{"formula": "transition state for conversion of Ga(C2H5)2F and HF into Ga(C2H5)F2 and C2H6 by homogeneous vapor-phase protonolysis", "case": "S = 0 pathway", "xc": "ωB97X-D3(BJ)", "length of the breaking Ga–C bond [Å]": 2.12, "MBO(Ga–C) for the breaking bond": 0.65, "length of the breaking H–F bond [Å]": 1.14, "MBO(H–F) for the breaking bond": 0.47, "bond-forming Ga···F distance [Å]": 2.04, "Mayer bond order of the developing gallium–fluorine bond": 0.42}